Crystal, Symmetry, Functional, Calculated electronic band gap [eV]
CsRb₂TlAt₄, R-3m, DFT-HSE06, 3.55
BeGa₂S₄, I-4, r²SCANh, 3.93